First-principles data

CdHg3ZnS5 in Imm2 (at 2 GPa) was studied in PBEsol (remark: without LO-TO splitting), where its highest optical phonon frequency at Γ equals 299 cm^-1. Sr$_{3}$PbSe$_{4}$ in #123 was studied in r2SCAN (remark: without LO-TO splitting), where its highest optical phonon frequency at Γ equals 159 cm^-1.